Computed values

Formula  Space group  Case  Theory  Remark  Result
In2Au2Sn  P-3m1  (10-11) surface, 10.1 Å film  DFT-HSE06  -  computed band gap E$_{g}$ 0.0 eV
Ga$_{2}$In$_{3}$P$_{2}$Sb$_{3}$  Cm  -  vdW-DF3-opt1  -  computed HOMO-LUMO gap 0.000 eV
hexagonal gadox(10$\bar{1}$1)  -  11.8 Å film  DFT-HSE06  -  highest spin moment of any atom 6.933 Bohr magnetons
Mo$_{3}$NbS$_{8}$  Cm  -  rVV10  -  electronic DOS in a window of about ±0.4 eV centered on the Fermi energy 0.327 states/eV per atom
silicon monotelluride  C2  2D form, 1 layer  r2SCAN+D3(BJ)  -  CBM depth below vacuum 3.6 eV
MgScGa  P31m  -  r2SCAN+SOC  -  electronic DOS in a window of about ±0.4 eV centered on the Fermi energy 0.368 states/eV per atom
Ir$_{2}$SrB$_{2}$  Fddd  Ga dopant on a B site, 1 in 12  DFT-PBEsol  -  electronic DOS in a window of about ±0.4 eV centered on the Fermi energy 0.205 states/eV per atom
AlCo$_{2}$Ti  -  film with its surfaces parallel to the (100) planes, about 9 Å thick (on the ordered crystal's own axes), with Ni for the outermost Al  DFT-r2SCAN  doubtful: the cells may be in different spin or electronic states, so their differences needn't come from the stated change  total magnetic moment per atom 0.3 μB per atom
Fe2Co2PtNi  P3m1  neutral Co-on-Pt antisite, 36-atom cell, from the pure elements  DFT-PBEsol  -  defect formation energy 0.7 eV
B2 nickel monoaluminide  -  Co dopant on an Al site, 1 in 16  r2SCAN+rVV10  -  electronic DOS in a window of about ±0.4 eV centered on the Fermi energy 0.460 states/eV per atom; spin polarization near the Fermi level -7.16 %; total magnetic moment per cell 2.64 Bohr magnetons; highest spin moment of any atom 2.051 Bohr magnetons
Ag$_2$CuVTe$_4$  P$\bar{4}$2m, No. 111  neutral Cu-on-Ag antisite defect (Cu$_{Ag}$), 32-atom cell  DFT-r2SCAN  -  avg. 1NN radial relaxation around the defect (+ outward, − inward) -0.158 angstrom; maximum atomic displacement in the host lattice 0.179 angstrom
tetragonal IrV(101)  -  17.4 Å film  PET-OMat-S (machine-learned potential)  -  surface energy per unit area 2.1 J/m2
FeYb$_{2}$S$_{4}$  Fd$\bar{3}$m  neutral Fe monovacancy, 28-atom cell  DFT-PBEsol  doubtful  electronic DOS in a window of about ±0.4 eV centered on the Fermi energy 2.445 states/eV per atom; spin polarization near the Fermi level 56.51 %; total magnetic moment per cell 8.034 Bohr magnetons; highest spin moment of any atom 3.229 Bohr magnetons
Rh$_{14}$FeCr  P4/mmm  neutral Rh monovacancy (site 5 of 5), 32-atom cell, from the pure elements  DFT-PBEsol  -  defect formation energy 2.3 eV
IrPdSi  F-43m  neutral H interstitial, 48-atom cell, from the pure elements  DFT-PBEsol  -  defect formation energy 0.3 eV
Ga$_{3}$AuSc$_{4}$  Pmm2  neutral Sc monovacancy (next to 1 Au and 6 Ga), 32-atom cell, from the pure elements  DFT-PBEsol  -  defect formation energy 2.6 eV
PbPd$_{2}$Sc$_{2}$  P4/mbm  neutral interstitial N atom, 30-atom cell  vdW-DF-C09  -  electronic DOS in a window of about ±0.4 eV centered on the Fermi energy 0.545 states/eV per atom
double perovskite IrLa$_{2}$MgO$_{6}$(010)  -  5.6 Å film  DFT-HSE06  -  highest spin moment of any atom 0.541 Bohr magnetons
AlGaNP  Pmn2$_{1}$  Mn dopant on an Al site, 12.5% Mn  HISS  -  computed max. energy gap near E$_{F}$ 0.517 eV; computed HOMO-LUMO gap 0.517 eV; total magnetic moment per cell 4 Bohr magnetons; highest spin moment of any atom 3.869 Bohr magnetons
ZrTl$_{2}$Br$_{6}$  R$\bar{3}$  In dopant on a Tl site, 1 in 8  r2SCAN+rVV10  -  energy of substitution 0.5 eV
scandium monotelluride  P6$_{3}$/mmc  Cl dopant on a Te site (site 2 of 2), 1 in 16  PBEsol+SOC  -  electronic DOS in a window of about ±0.4 eV centered on the Fermi energy 0.707 states/eV per atom
InLa$_{3}$Ge(110)  Fmmm  11.6 Å film  DFT (LDA)  -  WF 3.3 eV
SnY$_{8}$Sb$_{3}$Te$_{4}$  R$\bar{3}$m  -  DFT-r2SCAN  -  electronic DOS in a window of about ±0.4 eV centered on the Fermi energy 0.348 states/eV per atom
Y$_{3}$As$_{2}$Bi  P$\bar{3}$m1  -  SevenNet-0 (machine-learned potential)  without LO-TO splitting  highest-frequency Γ mode without LO–TO splitting 182 1/cm